{"formula": "LaMgIr4", "sg": "F-43m", "xc": "r2SCAN meta-GGA", "remark": "elastically unstable", "11 component of the elastic stiffness tensor in Voigt notation [GPa]": 159, "12 component of the elastic stiffness tensor in Voigt notation [GPa]": 211, "44 component of the elastic stiffness tensor in Voigt notation [GPa]": 50.6}
{"formula": "Ti₃TaPd₂", "sg": "P4/mmm", "xc": "r2SCAN meta-GGA", "d ln M/d ln V": 2.44, "bulk modulus of elasticity [GPa]": 159}
{"formula": "CrAgAl₂", "sg": "P4/mmm", "xc": "r2SCAN meta-GGA", "unscreened intraband plasma energy [eV]": 4.05, "lowest-energy plasmon [eV]": 16.26, "solar absorptance at zero transmittance [%]": 44, "visible light transmittance of a 10 nm film [%]": 22, "hyperbolic bandwidth [eV]": 0.00, "absorptive part ε2 of the interband dielectric function averaged from 800 to 2500 nm": 38}
{"formula": "Hf₄AlGe₇", "sg": "I-4m2", "xc": "r2SCAN meta-GGA", "ρλ figure of merit along the worst transport axis [×10⁻¹⁶ Ω m²]": 79.6}
{"formula": "RaOs₂F₁₂", "sg": "P-1", "xc": "r2SCAN+rVV10", "5d-projected electron count per Os site in the occupied bands": 5.0, "occupied Os 5d band center relative to the valence band maximum [eV]": -4.32, "2p-projected electron count per F site in the occupied bands": 5.5, "occupied F 2p band center relative to the valence band maximum [eV]": -4.04}
{"formula": "La₃RhPd₂", "sg": "Cmmm", "xc": "r2SCAN meta-GGA", "orbital-resolved DOS at EF for La 5d (eV⁻¹ per La atom)": 0.65, "orbital-resolved DOS at EF for La 4f (eV⁻¹ per La atom)": 0.072, "orbital-resolved DOS at EF for Rh 4d (eV⁻¹ per Rh atom)": 0.24, "orbital-resolved DOS at EF for Pd 4d (eV⁻¹ per Pd atom)": 0.13}
{"formula": "Ba₂ScUO₆", "sg": "Fm-3m", "xc": "r2SCAN+U", "average QTAIM atomic volume of Ba [Å3]": 23.2, "average QTAIM atomic volume of Sc [Å3]": 8.3, "average QTAIM atomic volume of U [Å3]": 14.6, "average QTAIM atomic volume of O [Å3]": 14.2}
{"formula": "Sc₂Pt₃In", "sg": "P-3m1", "xc": "r2SCAN meta-GGA", "C_abs/V of a small sphere in water (400–700 nm) [μm²/μm³]": 29, "C_abs/V of a small sphere in water (700–1350 nm) [μm²/μm³]": 3.4}
{"formula": "AgZnCo2F8", "sg": "Cmmm", "xc": "r2SCAN+U", "maximum spin moment within an atomic sphere [μ_B]": 2.64}
{"formula": "Cs₂SrCaF₆", "sg": "P4/mmm", "xc": "r2SCAN meta-GGA", "effective hole mass parallel to the ab plane [m0]": 1.1}
{"formula": "MoRh₂Pt", "sg": "Ama2", "xc": "r2SCAN meta-GGA", "Vzz(Mo) [×10²¹ V/m²]": -2.59, "quadrupole asymmetry parameter for molybdenum": 0.74, "Mo quadrupolar coupling constant CQ (absolute value) [MHz]": 1.38, "max. NQR freq. (Mo) [MHz]": 0.381}
{"formula": "Sr₂GaMoO₆", "sg": "P2₁/c", "xc": "r2SCAN+U", "energy above hull (E_hull) [meV per atom]": 15, "density ρ [g cm⁻³]": 5.99}
{"formula": "BaP₁₅", "sg": "P-1", "xc": "r2SCAN+rVV10", "Vzz(Ba) [×10²¹ V/m²]": -8.06, "quadrupole asymmetry parameter for barium": 0.36, "Ba quadrupolar coupling constant CQ (absolute value) [MHz]": 46.0, "max. NQR freq. (Ba) [MHz]": 23.5}
{"formula": "Rb₂Hf(PO₄)₂", "sg": "P-3", "xc": "HSE06 hybrid DFT", "calculated bandgap energy [eV]": 6.56}
{"formula": "Hf₃Fe₄P₄", "sg": "Immm", "xc": "r2SCAN meta-GGA", "11 component of the elastic stiffness tensor in Voigt notation [GPa]": 266, "12 component of the elastic stiffness tensor in Voigt notation [GPa]": 144, "13 component of the elastic stiffness tensor in Voigt notation [GPa]": 121, "22 component of the elastic stiffness tensor in Voigt notation [GPa]": 222, "23 component of the elastic stiffness tensor in Voigt notation [GPa]": 82.8, "33 component of the elastic stiffness tensor in Voigt notation [GPa]": 349}
{"formula": "Hf₄Ru₃Ir", "sg": "I4/mmm", "xc": "r2SCAN meta-GGA", "μ_Ir [μ_B]": 0.15}
{"formula": "YMg₂CuAu₄", "sg": "R-3m", "xc": "r2SCAN meta-GGA", "Im ε_inter at ħω = 0.5 eV": 70, "Im ε_inter at ħω = 0.75 eV": 42, "Im ε_inter at ħω = 1 eV": 43, "Im ε_inter at ħω = 1.25 eV": 36, "Im ε_inter at ħω = 1.5 eV": 29, "Im ε_inter at ħω = 2 eV": 12}
{"formula": "YNiPtGa", "sg": "P6₃mc", "xc": "r2SCAN meta-GGA", "Im ε_inter at ħω = 0.5 eV": 89, "Im ε_inter at ħω = 0.75 eV": 43, "Im ε_inter at ħω = 1 eV": 23, "Im ε_inter at ħω = 1.25 eV": 18, "Im ε_inter at ħω = 1.5 eV": 18, "Im ε_inter at ħω = 2 eV": 13}
{"formula": "Sr₂MnTaO₆", "sg": "I4/mmm", "xc": "r2SCAN+U", "maximum spin moment within an atomic sphere [μ_B]": 3.29}
{"formula": "C16H13ClN2S", "sg": "P-1", "xc": "r2SCAN+rVV10", "⟨q_Bader⟩(C) [e]": 0.13, "⟨q_Bader⟩(H) [e]": 0.04, "⟨q_Bader⟩(N) [e]": -1.30, "⟨q_Bader⟩(S) [e]": 0.23, "⟨q_Bader⟩(Cl) [e]": -0.25}
{"formula": "CaAuAs", "sg": "P6₃/mmc", "xc": "r2SCAN meta-GGA", "Im ε_inter at ħω = 0.5 eV": 8.4, "Im ε_inter at ħω = 0.75 eV": 10, "Im ε_inter at ħω = 1 eV": 10, "Im ε_inter at ħω = 1.25 eV": 8.3, "Im ε_inter at ħω = 1.5 eV": 6.4, "Im ε_inter at ħω = 2 eV": 20}
{"formula": "CaYAuSe₃", "sg": "Cmcm", "xc": "HSE06 hybrid DFT", "calculated bandgap energy [eV]": 1.92}
{"formula": "SrRh₂Zn₉", "sg": "I4₁/amd", "xc": "r2SCAN meta-GGA", "Im ε_inter at ħω = 0.5 eV": 130, "Im ε_inter at ħω = 0.75 eV": 76, "Im ε_inter at ħω = 1 eV": 44, "Im ε_inter at ħω = 1.25 eV": 29, "Im ε_inter at ħω = 1.5 eV": 23, "Im ε_inter at ħω = 2 eV": 16}
{"formula": "Ba₅CrN₅", "sg": "C2/m", "xc": "r2SCAN+rVV10", "bulk modulus divided by modulus of rigidity": 2.09, "P-wave velocity VP [km s⁻¹]": 3.51, "shear wave velocity [km s⁻¹]": 1.90, "average sound velocity [km s⁻¹]": 2.12, "characteristic Debye temperature Θ [K]": 217, "κph,min [W/(m·K)]": 0.48}
{"formula": "LuPdAl", "sg": "P-62m", "xc": "r2SCAN meta-GGA", "ρλ figure of merit along the worst transport axis [×10⁻¹⁶ Ω m²]": 17.8}
{"formula": "Ag₃Sb", "sg": "Pmmn", "xc": "r2SCAN meta-GGA", "plasma energy ħω_p [eV]": 3.31, "square root of the mean-square Fermi velocity [×10⁵ m/s]": 6.39, "ρ0λ product [×10⁻¹⁶ Ω m²]": 30.2, "minimum plasma frequency [eV]": 3.02, "max. plasma freq. [eV]": 3.65, "product of resistivity and electron mean free path along the most favourable axis [×10⁻¹⁶ Ω m²]": 24.4}
{"formula": "Mg₃Pd₂Ga", "sg": "P4/mmm", "xc": "r2SCAN meta-GGA", "Im ε_inter at ħω = 3 eV": 7.9, "Im ε_inter at ħω = 5 eV": 3.6}
{"formula": "FeSb₂F₁₂", "sg": "P-1", "xc": "r2SCAN+U+rVV10", "absolute value of the spin moment μS at the Fe site (SOC included) [μ_B]": 3.49}
{"formula": "C₂₀H₂₂N₂O₁₀", "sg": "P-1", "xc": "r2SCAN+rVV10", "2p-projected electron count per N site in the occupied bands": 3.4, "occupied N 2p band center relative to the valence band maximum [eV]": -6.41}
{"formula": "BaPdTlPb", "sg": "Cmc2₁", "xc": "r2SCAN meta-GGA", "ε′(633 nm)": 2.0, "imaginary permittivity ε″ at 633 nm": 17}
{"formula": "SrIrAl₂", "sg": "Cmcm", "xc": "r2SCAN meta-GGA", "ε′(633 nm)": -6.8, "imaginary permittivity ε″ at 633 nm": 7.3}
{"formula": "La₂CoPtN", "sg": "P4/mmm", "xc": "r2SCAN meta-GGA", "electronic density of states N(EF) with SO coupling [per eV per atom]": 0.34, "cohesive energy Ec including the spin-orbit interaction [eV per atom]": 5.42}